GdNi5 (space group P6/mmm) by r2SCAN → unscreened free-carrier plasma energy ħω_p 4.37 eV, minimum unscreened ħω_p over polarizations 4.15 eV, lowest plasmon energy ħω_pl 8.12 eV, −Re(ε)/Im(ε) at a wavelength of 633 nm 0.25, solar absorptance of an opaque sample 36 %, daylight transmittance of a 10 nm film 21 %
michenerite (PdBiTe) by r²SCAN+rVV10 → unscreened free-carrier plasma energy ħω_p 3.52 eV, lowest plasmon energy ħω_pl 17.22 eV, solar absorptance of an opaque sample 42 %, daylight transmittance of a 10 nm film 19 %, mean ε2 over 800–2500 nm (interband only, no Drude term) 35
NiLa3 (space group Pnma) by r2SCAN → unscreened free-carrier plasma energy ħω_p 2.26 eV, minimum unscreened ħω_p over polarizations 2.16 eV, lowest plasmon energy ħω_pl 10.39 eV, −Re(ε)/Im(ε) at a wavelength of 633 nm 0.37, solar absorptance of an opaque sample 34 %, daylight transmittance of a 10 nm film 21 %
LaCaSr2O4 (space group P2/m) by r2SCAN → unscreened free-carrier plasma energy ħω_p 3.73 eV, minimum unscreened ħω_p over polarizations 3.49 eV, lowest plasmon energy ħω_pl 1.93 eV, interband threshold energy E_ib 0.68 eV, width of the transparent region above the plasmon frequency 3.08 eV, solar absorptance of an opaque sample 55 %
RuCoCe2 (space group Pmmn) by r2SCAN → unscreened free-carrier plasma energy ħω_p 3.28 eV, minimum unscreened ħω_p over polarizations 2.76 eV, lowest plasmon energy ħω_pl 9.47 eV, −Re(ε)/Im(ε) at a wavelength of 633 nm 0.08, solar absorptance of an opaque sample 46 %, daylight transmittance of a 10 nm film 25 %
CuRh3Sr2Sb4 (space group P-4m2) by r2SCAN → unscreened free-carrier plasma energy ħω_p 4.39 eV, minimum unscreened ħω_p over polarizations 3.27 eV, lowest plasmon energy ħω_pl 14.46 eV, −Re(ε)/Im(ε) at a wavelength of 633 nm 0.56, solar absorptance of an opaque sample 42 %, daylight transmittance of a 10 nm film 50 %
Ba2In3Ge2 (space group C2/m) by r2SCAN → unscreened free-carrier plasma energy ħω_p 3.40 eV, minimum unscreened ħω_p over polarizations 3.12 eV, lowest plasmon energy ħω_pl 10.81 eV, −Re(ε)/Im(ε) at a wavelength of 633 nm 0.29, solar absorptance of an opaque sample 37 %, daylight transmittance of a 10 nm film 24 %
IrZr (space group Cmcm) by r2SCAN → unscreened free-carrier plasma energy ħω_p 4.27 eV, minimum unscreened ħω_p over polarizations 2.41 eV, lowest plasmon energy ħω_pl 13.60 eV, solar absorptance of an opaque sample 44 %, daylight transmittance of a 10 nm film 21 %, width of the hyperbolic frequency range 0.00 eV